We ran PBEsol ΔSCF on r2SCAN+rVV10 geometries on an Al atom (in C2H6Al; bonded to 2 C, and to 2 O of the surface) of the adsorbed product of the step AlMe3 → AlMe2* + Me* on bare (110)-oriented surface of rutile-structured TiO2 (coverage 0.87 per nm²) (remark: its lab check passed, but had no case like this; its calibration, in a metal, may not carry over; the product may have lower forms) and found that its core-level Al 2p3/2 binding energy (from the vacuum level of the adsorbate-free surface, calibrated to one measured line) is 78.38 eV.

When an O atom (bonded to 1 H at 1.01 Å, 1 Ti at 2.05 Å and 2 Hf at 2.33 to 2.34 Å; bonded to the added H; 2.2 Å into the monoclinic HfO2(010) from the electrode's outer plane) at H on O's site (2.0 Å into the monoclinic HfO2(010) from the electrode's outer plane) in a stack of TiN(001)/monoclinic HfO2(010)/TiN(001) capacitor with excess oxygen (7.5 atoms/nm²) is calculated with r2SCAN ΔSCF (remark: atoms' shifts narrowly missed their lab check; one small model of the interface; includes a wider rearrangement of the stack; atoms move off their sites; the oxide's binding energies are probably too high), the core-level O 1s binding energy (from the Fermi level, calibrated to one measured line) is 531.05 eV.

We ran hybrid DFT (HSE06) on substitutional B neighboring substitutional Ga in diamond cubic Si (net spin 1 μB at charge -1 and 0 μB at charge -2) (remark: the pair isn't bound at some charges) and found that its mass-weighted displacement ΔQ between the charge states (-1/-2) is 1.33 amu^½ Å and its largest displacement of an atom between the charge states (-1/-2) is 0.11 Å.

When HfO2/Ge(001) interface with a nearby oxygen vacancy (0.2 Å into the amorphous HfO2 from interface 2, the lower (001) face of Ge against HfO2, at a site bonded to 2 Ge + 1 Hf) is calculated with HISS (remark: one site in one model; a metastable level in HSE06; includes a wider rearrangement of the stack; the carrier is trapped on other atoms nearby; a lower structure may be missing; the same calculation in HSE06 missed its lab check), the transition level above valence band of Ge (+2/+1) is 0.29 eV.

We ran RPBE//rev-vdW-DF2 on the elementary step HCOOH* → COOH* + H* on C2H5-covered Ru(0001) with 4.9 preadsorbed C2H5 per nm² (1.02 nm² cell) (remark: the layer has a lower arrangement that the search missed; the search may have missed a lower arrangement of the layer; the barrier may be far too high, as the top wasn't joined to the reactant; no saddle, as the path falls straight to the products) and found that its energy of the proposed path's top above the separately adsorbed products is 1.05 eV.

We ran r2SCAN ΔSCF on r2SCAN+rVV10 geometries on a surface Ti atom (bonded to 8 Si, and to Cl of the adsorbate; 0.1 Å above the adsorbate-free surface's top heavy atom; one of 2 alike) beside intact adsorbed MoCl5 on clean C54-TiSi2(001) (coverage 0.64 per nm²) (remark: its lab check passed, but had no case like this; the thin slab distorts; the surface is metastable, as it has a lower form; its calibration, in a metal, may not carry over; at best metastable, as a reacted form is lower; may include a change of magnetic state) and found that its core-level Ti 2p3/2 binding energy (from the Fermi level, calibrated to one measured line) is 453.71 eV.

When AlN, layered hexagonal, buckling suppressed by constraint, cation-site dopants Be (4.17%) and Ti (4.17%) (stress-free, one quasi-random Al44Be2Ti2N48 cell) is calculated with r2SCAN+rVV10 (remark: not checked against measurements), the energy relative to the wurtzite phase is 193.0 meV per formula unit.

We ran DFT (r2SCAN) on an O atom (bonded to 2 In and 2 Zn; to 1 In and 3 Zn without the defect; 2.99 Å from the defect) at interstitial H (charge +1; as a hydroxyl; nearest metals Zn at 2.3 Å, Zn at 2.5 Å, In at 2.6 Å, In at 2.9 Å and Zn at 2.9 Å) in amorphous In-Zn mixed oxide with a molar In-to-Zn ratio of 1:3 (remark: not checked against measurements; a learned potential made the glass; includes a lasting rearrangement of the glass; without the cell's charged background, about 0.2 eV higher per unit of positive charge; with the core hole its sign may differ) and found that its initial-state O 1s binding-energy shift (relative to its element's mean in the defect-free film) is -0.32 eV and its initial-state O 1s binding-energy shift (relative to the same atom without the defect) is -0.13 eV.